Computed values

We ran r²SCAN+SOC on Sc3In7 [P-1] and found that its DOS near EF (about ±0.4 eV) is 0.492 states/eV per atom.